gaseous Hf(OMe)4(py)⁻, doublet, anion of: tetramethoxo(pyridine)hafnium / ωB97X-D3(BJ) / minimum Hf–O distance between central atom and ligand: 2.000 Å / largest Hf–O separation between centre and ligand: 2.019 Å / R_Hf–N: 2.239 Å / min ∠N-Hf-O: 88 deg / widest angle at hafnium between Hf–N and Hf–O bonds: 177 deg / narrowest O–Hf–O angle: 89 deg